{"formula": "solid Cr(C6H6FN)(CO)3 (C6H6FN has SMILES Nc1ccc(F)cc1)", "case": "molecular crystal, space group Pnma, 4 formula units per primitive cell", "xc": "PBE0-D4//rev-vdW-DF2", "remark": "the same calculation in rev-vdW-DF2 missed its lab check on differences between like compounds; melting and decomposition are ignored; this method overstates metal-organics' vapor pressures, on average over tenfold; a very soft mode may overstate the entropy and pressure", "log10 VP (Pa, 25 °C)": -3.0, "log10 VP (Pa, 100 °C)": 1.0, "log10 VP (Pa, 150 °C)": 2.8, "log10 VP (Pa, 200 °C)": 4.3, "T_subl at p_sat = 1 Torr [K]": 402}
{"formula": "parallel CdCl2-on-ZrSe2 heterobilayer sliding from the AbC AbC to the AbC BcA configuration", "case": "stacking written from the bottom layer up, anion sites capitalized, lattice mismatch fully accommodated by strain", "xc": "DFT-LDA", "remark": "not checked against measurements", "unit-cell parameter [Å]": 3.722, "Δ(V_vac,top − V_vac,bottom) [mV]": -65.6, "2D switchable OOP polarization (half the absolute change in dipole moment per area) [pC/m]": 0.291, "sliding barrier relative to AbC AbC stacking [meV per unit cell]": 20.33, "area-normalized sliding barrier from AbC AbC stacking [meV/Å²]": 1.694, "sliding barrier relative to AbC BcA stacking [meV per unit cell]": 5.81}
{"formula": "Ti2AlN", "sg": "P6_3/mmc", "case": "Au(i) migration", "xc": "optB86b-vdW on r2SCAN geometries", "remark": "not checked against measurements", "migration barrier within the (001) plane [eV]": 0.13, "transition-state solution energy of Au, highest saddle, vs. elemental bulk Au [eV]": 1.60}
{"formula": "α-quartz GeO2", "sg": "P3_121", "case": "Va(Ge)–H(i) center, charge 0, C1 symmetry, atom: the defect's O, with 1 O and 1 Ge as neighbours", "xc": "r2SCAN meta-GGA", "O-O-Ge angle [°]": 113}
{"formula": "reaction of H3PO4 with the germanium silicate model compound GeF3-OSi(OH)3 to break the Ge–O bond under aqueous conditions", "case": "explicit solvation by 3 further H2O, 1 mol dm⁻³ etchant, by an associative mechanism", "xc": "ωB97M-V/C-PCM//B3LYP-D4", "remark": "this method missed its lab check", "complexation free energy at 25 °C (reactant complex minus separated reactants) [kJ/mol]": 14.6, "ΔG(INT1, adduct) at 25 °C relative to separated reactants [kJ/mol]": 14.1, "TS2 free energy referenced to the free reactants (H-transfer step, T = 25 °C) [kJ/mol]": 20.6, "second-intermediate free energy referenced to the free reactants (adduct, 25 °C) [kJ/mol]": -40.9, "relative Gibbs energy of the third transition state (Ge-O bond formation, 25 °C, separated reactants = 0) [kJ/mol]": -20.4, "G_rel of the 3rd intermediate (adduct, T = 25 °C, zero at isolated reactants) [kJ/mol]": -60.2}
{"formula": "4H-SiC", "sg": "P63mc", "case": "Mg on Si's site next to a vacancy of Si, on the quasi-cubic site of Si and the quasi-cubic site of Si, net spin 1 μB at charge -1 and 2 μB at charge -2, in a metastable form at charge -2", "xc": "HSE06 hybrid DFT", "remark": "the same atoms are lower as another defect; may be a broken-symmetry spin state; the spin is unsure; the pair isn't bound at some charges; such values missed their lab check", "luminescence band width at 0 K for capture of an electron by the defect with charge -1 [eV]": 0.32, "emission FWHM at 0 K for hole capture in charge state -2 [eV]": 0.39}
{"formula": "A-La2O3", "case": "N(O), total spin moment of 0 μB in the +5 charge state and 1 μB in the +4 charge state", "xc": "DD-r2SCAN", "remark": "an unsure charge correction; such values missed their lab check", "Eem for electron capture at q = +5 (vertical, if radiative) [eV]": 3.18}
{"formula": "V_In near the In0.5Ga0.5As/InP(001) interface, with the In0.5Ga0.5As pseudomorphic", "case": "0.8 Å from interface 1 on the InP side, at a site with 2 As and 2 P nearest neighbours", "xc": "HSE06 hybrid DFT", "remark": "one site in one model; a metastable level; the defect moves or rebonds away from this site; this method missed its lab check", "(+3/+2) charge transition level above the VBM of In0.5Ga0.5As [eV]": 0.21, "E_CBM(In0.5Ga0.5As) − ε(+3/+2) [eV]": 0.30, "(+3/+2) charge transition level above the VBM of InP [eV]": 0.68, "E_CBM(InP) − ε(+3/+2) [eV]": 0.64}
{"formula": "O dangling bond (backed by one Si) with added H near the interface of amorphous SiO2 on monolayer MoS2", "case": "2.4 Å into the a-SiO2 from interface 2", "xc": "r2SCAN+rVV10", "remark": "one site in one model; a lower structure may be missing; the same calculation in HSE06 missed its lab check", "energy of the passivation reaction with H2 molecules as the atom reservoir, Fermi level at the mid-gap of monolayer MoS2, exothermic < 0 [eV]": -2.47}
{"formula": "cubic In2O3 (space group Ia-3) in which Si replaces 1.56% of the In atoms (4.8×10²⁰ cm⁻³)", "case": "neutral dopants periodically arranged on sites of symmetry -3 with 6-fold oxygen coordination, undoped lattice constants from r2SCAN, SOC omitted", "xc": "r2SCAN meta-GGA", "remark": "not checked against measurements; another form is close in energy, and other methods may prefer it", "shift of the valence band maximum on doping, referenced to the host atomic cores [eV]": 0.007, "retained spectral weight at the valence band maximum (VBM) [%]": 92, "Si contribution to the valence band maximum [%]": 0.0, "shift of the conduction band minimum on doping, referenced to the host atomic cores [eV]": -0.039, "unfolded spectral weight of the conduction band minimum [%]": 99, "Si-projected weight of the conduction-band edge [%]": 0.5}
{"formula": "aqueous SiF3-NHCH3 + F⁻ reaction (Si–N cleavage, SiCN cluster model)", "case": "explicit solvation by 3 further H2O, 1 mol dm⁻³ etchant, by an associative mechanism", "xc": "r2SCAN-D4/SMD//B3LYP-D4", "remark": "this method missed its lab check; ωB97M-V's Si-N barriers are far below those from measured etch rates", "ΔG‡(25 °C, largest rise from reactants or any earlier minimum) [kJ/mol]": 44.6, "log10 k (Eyring, per bond, k in s⁻¹, 25 °C, 1 M etchant)": 5.0}
{"formula": "interstitial H near the interface of SiO2 on GaN(1-100)", "case": "2.1 Å into the amorphous SiO2 from interface 1, bonded to 1 O at charge +1, bonded to 1 Ga at charge -1", "xc": "HSE06 hybrid DFT", "remark": "one site in one model; the H stays a proton, with its electrons on the stack's own atoms; its depth differs with its charge; this method missed its lab check", "effective Hubbard correlation energy U of the defect at charge 0 [eV]": -0.17}